Simulation summary

RPBE gives a single silicon atom on the (0001) face of rhenium (remark: the same calculation in r2SCAN+rVV10 missed its lab check on barriers) a lowest hopping diffusion barrier of 0.210 eV.

rev-vdW-DF2 predicts that an ordered monolayer of the carboxylic acid C7HF5O2 (R-COOH → RCOO* + ½ H2, R = pentafluorophenyl) on clean Ni(111) single-crystal surface (remark: not checked against measurements; a small difference, which magnifies errors) has a ΔE per added molecule (2.75 → 3.21 molecules/nm², ΔE < 0 favorable) of -2.0 eV and a ΔE per added molecule (3.21 → 3.85 molecules/nm², ΔE < 0 favorable) of -1.7 eV.

HSE06 gives H_i near the a-Y2O3/a-SiO2 interface (3.7 Å into the amorphous Y2O3 from interface 1, bonded to 1 O at charge +1, bonded to 3 Y at charge -1) (remark: one site in one model; the H stays a proton, with its electrons on the stack's own atoms) a total spin magnetization in charge state 0 of 1 μ_B, a length of the shortest bond formed by the H atom, with O, charge state 0 of 0.988 Å, an atomic charge of H in the intrinsic atomic orbital basis, charge state 0 of 0.26 e and a Hirshfeld spin population of the most spin-polarized atom, Y, charge state 0 of 0.25 μ_B.

r²SCAN predicts that oxygen vacancy (V_O) close to the interface between amorphous La2O3 and amorphous HfO2 (1.3 Å into the amorphous HfO2 from interface 1, total charge +1, reaction: H in the O vacancy → the vacancy + H on a nearby anion) (remark: one path at one site in one model; not checked against measurements) has an energy barrier from the initial state to the transition state of 2.50 eV.

RPBE//rev-vdW-DF2 predicts that CH3CH(CH3)OH* dissociating to CH3C(CH3)OH* + H* on Ru(0001) at 3.1 Me-amd/nm² (1.59 nm² cell, Me-amd: N,N'-dimethylacetamidinate) (remark: the barrier may be too high, as the path starts above the reactants' lowest state; it binds differently on the clean surface; the clean surface's cell may differ in width) has an ETS(covered) − ETS(clean), both relative to the gas phase of 2.54 eV.

HSE06 on r²SCAN geometries predicts that an O atom (of a hydroxyl; neighbours Zn at 1.96 Å (which has 4 O), Zn at 1.96 Å (4 O), Zn at 2.19 Å (5 O); H at 0.978 Å; 0.98 Å from the defect) at interstitial H (charge +1; as a hydroxyl; nearest metals Zn at 2.4 Å, Zn at 2.5 Å, Zn at 2.5 Å, In at 2.6 Å and In at 3.0 Å) in amorphous In-Ga-Zn oxide (In:Ga:Zn = 2:1:2) (remark: such values missed their lab check; a learned potential made the glass; includes a lasting rearrangement of the glass) has a ¹⁷O NMR quadrupolar coupling parameter C_Q of -5.93 MHz and a quadrupole asymmetry parameter η of 0.56.

HSE06 predicts that a Mg–O defect pair (Mg_B–O_N) in h-boron nitride (space group P6_3/mmc) (at the measured lattice, charge -1, spin 1/2, about Cs symmetry, nucleus: B with 3 N at 1.48 to 1.51 Å, with the most spin) has an e²qQ/h for ¹¹B of 0.96 MHz, a η of 0.60, a site spin magnetisation (Voronoi-cell integration) of 0.409 electrons, an integrated s spin density inside the atomic PAW sphere of 0.023 electrons and a p-projected spin magnetization within the atom's PAW sphere of 0.183 electrons.

r²SCAN+rVV10 gives an I atom (bonded to H, and to Al of the surface) of intact adsorbed HI on bare α-Al2O3(0001) (coverage 0.73 per nm²) (remark: at best metastable, as a reacted form is lower) an iodine–hydrogen bond length of 1.62 Å, a length of the I-Al bond to the substrate of 2.81 Å and a z − z(top heavy atom of the adsorbate-free surface) of 3.0 Å.

r²SCAN gives an O atom (bonded to 3 Ga; 2.75 Å from the defect) at an O vacancy (charge +2; the missing O was bonded to 3 Ga; nearest metals Ga at 1.8 Å, Ga at 2.1 Å, Ga at 2.4 Å, Ga at 2.8 Å and Ga at 3.3 Å) in am-Ga2O3 (remark: not checked against measurements; a learned potential made the glass; the structure isn't a minimum in HSE06; includes a lasting rearrangement of the glass; without the cell's charged background, about 0.2 eV higher per unit of positive charge; with the core hole its sign may differ) an initial-state O 1s core-level binding energy shift relative to the O average in the defect-free film of 0.37 eV and an initial-state chemical shift of the O 1s XPS binding energy from the same atom's defect-free value of 0.45 eV.

HSE06 ΔSCF on r²SCAN+rVV10 geometries gives a surface O atom (bonded to Ga and In, and to Ga of the adsorbate; 0.4 Å below the adsorbate-free surface's top heavy atom; one of 2 alike) beside the adsorbed product of the step O-H* + O-GaEt2* → (O)2GaEt* + C2H6 (earlier: GaEt3 binds at O-H and loses Et as C2H6) on amorphous InGaZnO4 with a surface OH density of 6.9 nm⁻² (coverage 0.86 per nm²) (remark: its lab check passed, but had no case like this; one small patch, and a learned potential made the glass; the surface is metastable, as it has a lower form; the product may have lower forms) an O 1s core ionization energy (relative to the vacuum level of the surface with no adsorbate, calibrated using one experimental peak) of 535.24 eV and a ΔEB(O 1s) relative to the substrate line of 0.71 eV.

HSE06 ΔSCF on r²SCAN+rVV10 geometries gives a surface Hf atom (bonded to 4 O, and to 2 F of the adsorbate; 0.8 Å below the adsorbate-free surface's top heavy atom) beside intact adsorbed SiF4 on bare monoclinic HfO2(001) (coverage 0.95 per nm²) (remark: its lab check passed, but had no case like this; the surface is metastable, as it has a lower form; at best metastable, as a reacted form is lower; a bond of the surface opens; less sure for a transition metal in a compound) a ΔEB(Hf 4f7/2) relative to the substrate line of 0.45 eV.

r²SCAN+rVV10 gives an unsupported 5-cation-layer Hf0.5Zr0.5O2 (-111) slab cleaved from the monoclinic P21/c phase (Hf and Zr in alternate planes, with 4 × (O replaced by 2 F) on each face per 44 Å² cell) (remark: not checked against measurements) a (d_1,2 − d_bulk)/d_bulk for cation planes numbered from the face with higher E_vac of 5.1 %, a (d_2,3 − d_bulk)/d_bulk for cation planes numbered from the face with higher E_vac of 0.3 % and a (d_3,4 − d_bulk)/d_bulk for cation planes numbered from the face with higher E_vac of 0.3 %.

HSE06 on r²SCAN+rVV10 geometries predicts that rock salt AlN with Mg on 25% of the cation sites and V on 12.5% of the cation sites (stress-free, one quasi-random Al30Mg12V6N48 cell) (remark: this method missed its lab check) has a theoretical energy gap (counting any defect levels) of 1.65 eV.

harmonic transition-state theory on rev-vdW-DF2 gives the reaction Ni(tmeda)Cl2* → Ni(tmeda)Cl* + Cl* on Al/Ni-terminated NiAl(110) precovered with 5.5 C2H5 per nm² (1.64 nm² cell, tmeda: tetramethylethylenediamine) (remark: this method missed its lab check on clean surfaces' barriers; the layer has a lower arrangement that the search missed; the saddle has no imaginary mode on a rigid slab; the layer rearranges into a higher form than its reference, and a lower one may exist; the search may have missed a lower arrangement of the layer; may be too fast, as any rise to the separated fragments isn't counted) a log10 of the forward rate coefficient in s⁻¹ at 200 °C of 8.1, a log10 of the forward rate coefficient in s⁻¹ at 300 °C of 9.0 and a log10 of the forward rate coefficient in s⁻¹ at 400 °C of 9.6.

ωB97M-V//ωB97X-D3(BJ) gives gas-phase ligand exchange between HfH(CH3O)3 and BH3 to form HfH2(CH3O)2 and BH2OCH3 (remark: not checked against measurements) a reaction enthalpy ΔHr (298 K) of 25.9 kJ/mol, a reaction free energy ΔG at 100 °C and 1 bar of 15.6 kJ/mol, a reaction free energy ΔG at 200 °C and 1 bar of 11.7 kJ/mol, a reaction free energy ΔG at 300 °C and 1 bar of 7.6 kJ/mol and a reaction free energy ΔG at 400 °C and 1 bar of 3.4 kJ/mol.

PBEsol gives diffusion of the interstitial H along the Σ3 (111)[1-10] symmetric tilt grain boundary in fluorite NiSi2 (remark: not checked against measurements) a segregation energy referenced to the identical defect in bulk NiSi2 (negative values favor segregation) of -1.36 eV.